Computed values

DFT-PBEsol run on BaSrEuBi2 (P2/m, no. 10), 1 + 1 superlattice finished: average distance from Ba to its 11 nearest neighbors = 3.833 Å, average distance from Eu to its 11 nearest neighbors = 3.789 Å